wurtzite zinc oxide (P6_3mc), vacancy-indium pair (VZn–InZn), charge +1, spin 1, about Cs symmetry, nucleus: Zn with 4 O at 1.94 to 2.00 Å, 2.0 Å from the atom with the most spin, mean of 2 alike, the higher in isotropic coupling's size of 2 such
functional: HSE
remark: the isotropic part lacks core polarization
principal ⁶⁷Zn hyperfine value (smallest in size): -8.57 MHz
principal ⁶⁷Zn hyperfine value (middle in size): -9.12 MHz
principal ⁶⁷Zn hyperfine value (largest in size): -11.7 MHz